C16H26Cu2N4O12 (space group P-1), (001) surface, ending in H (out of H2O) over CN and CH3, from the bulk band edges / r2SCAN+rVV10 / ionization potential 5.59 eV
YBO2Se (space group Cmc21, No. 36), yttrium-site zirconium (ZrY), at the allowed chemical potentials that minimize its formation energy / r2SCAN with HSE06 band edges / defect formation enthalpy with the Fermi energy at midgap 0.84 eV
Ag2GeO3 (space group P212121), (011) surface, ending in Ag over half a plane of Ag and O, from the bulk band edges / HSE06 / ionization potential 5.35 eV
ZrHfO4 (space group Pc, No. 7), complex formed by zirconium-site yttrium and hafnium-site tantalum (YZr–TaHf), alloy in an ordered configuration / PBE0 (remark: some electrons of Ta_Hf–Y_Zr(-4) may be the host's own; some electrons of Ta_Hf–Y_Zr(-5) may be the host's own; Ta_Hf–Y_Zr(-5) may not be converged) / (−4/−5) transition level above the valence band 5.91 eV
SbOF3 (space group P-1, No. 2), fluorine-on-oxygen antisite defect (FO), 2i site at (0.03, 0.77, 0.68), in equilibrium with the host's decomposition products / r2SCAN+rVV10 with HSE06 band edges / defect formation energy at the valence band maximum (q = +1) -2.15 eV / defect formation energy at the valence band maximum (q = 0) 1.58 eV / defect formation energy at the valence band maximum (q = -1) 4.86 eV
Fe5Mn (space group Amm2, No. 38), (001) face, Mn-terminated, with Fe beneath / r²SCAN / work function Φ 4.03 eV
BaGeSi3O9 (space group P-6c2, No. 188), silicon-site aluminum (AlSi) / r2SCAN with HSE06 band edges (remark: further charges may be stable) / unpaired-spin count for q = 0 1 / unpaired-spin count for q = -1 0.00
GaInLa2 (space group P4/mmm, No. 123), (001) face, In-terminated, with La beneath and, on the other side, La-terminated, with Ga beneath / r²SCAN / γ_avg 1.08 J m-2 / mean surface stress (f_xx + f_yy)/2 (tension positive) 1.0 N/m
In3Y5 (space group P63/mcm, No. 193), (10-10) face, Y-terminated, with Y and In beneath / r²SCAN / work function Φ 3.08 eV
SnI4O12 (space group P-1, No. 2), oxygen-site fluorine (FO), lattice site 2i, frac. coords [0.27, 0.14, 0.55] / r2SCAN+rVV10 with HSE06 band edges / (+1/−1) transition level above the valence band 2.60 eV / (+1/−1) transition level below the conduction band 1.61 eV
SrSeO3 (space group P21/m, No. 11), (010) face, O-terminated, with SrSeO beneath, from the bulk band edges / r²SCAN / ionization potential 6.69 eV
TaLiO3 (space group Pnma, No. 62), lithium interstitial (Li_{i}) / r2SCAN with HSE06 band edges / (+1/0) donor level above the valence band 4.23 eV / (+1/0) donor level below the conduction band 0.01 eV
α-Al2O3 (space group R-3c, No. 167), complex formed by aluminum-site magnesium and aluminum-site calcium (MgAl–CaAl) / HSE06 / complex binding energy ((Ca_{Al}–Mg_{Al})^{0} from Ca_{Al}^{0} + Mg_{Al}^{0}, positive = bound) 0.91 eV / complex binding energy ((Ca_{Al}–Mg_{Al})^{-1} from Ca_{Al}^{0} + Mg_{Al}^{-1}, positive = bound) 0.33 eV / complex binding energy ((Ca_{Al}–Mg_{Al})^{-2} from Ca_{Al}^{-1} + Mg_{Al}^{-1}, positive = bound) -0.48 eV
InAgP2O7 (space group P21/c, No. 14), (100) face, O-terminated, with O and P beneath / r²SCAN / outward displacement of the outermost O atoms relative to the slab centre -0.04 Å
Sr2W2N5 (space group C2/m), (001) surface, ending in N over Sr / r²SCAN / mean tensile surface stress (τ_11 + τ_22)/2 -0.8 N/m
Ti2MnO4 (space group I41/a, No. 88), (001) face, Mn-terminated, with 2 O beneath, from the bulk band edges / r2SCAN+U / conduction band minimum below the vacuum level 3.56 eV
sphalerite ZnSe, complex formed by selenium-site nitrogen and zinc-site lithium (NSe–LiZn) / HSE06 (remark: the host may rearrange around Li_Zn–N_Se(+1)) / metastable (+1/0) donor level above the valence band 0.39 eV / metastable (+1/0) donor level below the conduction band 2.02 eV
K2TeO3 (space group P-3, No. 147), interstitial hydrogen (H_{i}) / r2SCAN with HSE06 band edges / (+1/0) donor level above the valence band 2.40 eV / (+1/0) donor level below the conduction band 2.36 eV
W2Ta2O11 (space group R-3m, No. 166), (0001) face, O-terminated, with W beneath / r2SCAN+rVV10 / surface energy σ 0.31 J m-2
ZnMn7N2 (space group P4/mmm, No. 123), (101) face, terminated by a half layer of MnZn, with Mn2N beneath / r²SCAN / outward displacement of the outermost Mn atoms relative to the slab centre 0.03 Å / outward displacement of the outermost Zn atoms relative to the slab centre -0.30 Å
Bi2CaBa2 (space group Cmc21, No. 36), bismuth vacancy (VBi), on the 4a site, fractional coordinates 0, 0.18, 0.74 / r2SCAN+rVV10 with HSE06 band edges / (+2/+1) double donor level above the valence band 0.52 eV / (+2/+1) double donor level below the conduction band 0.84 eV / (+1/0) donor level above the valence band 1.17 eV / (+1/0) donor level below the conduction band 0.19 eV
La0.65Y0.35NbO4 (space group C2/c), random alloy / HSE06 / energy of the lowest conduction band near the k-point (0.11, 0.01, 0.38) above the valence-band top 5.36 eV / energy of the lowest conduction band near the k-point (0.01, 0, 0.31) above the valence-band top 5.45 eV / energy of the lowest conduction band near the k-point (0.8, 0, −0.34) above the valence-band top 5.55 eV
PtCaF6 (space group P-31c, No. 163), (11-20) face, F-terminated, with 2 F beneath, from the bulk band edges / HSE06 / ionization potential 9.38 eV
VMg3O4 (space group P2/c, No. 13) / r2SCAN+U / volume per atom 9.5 A^3/atom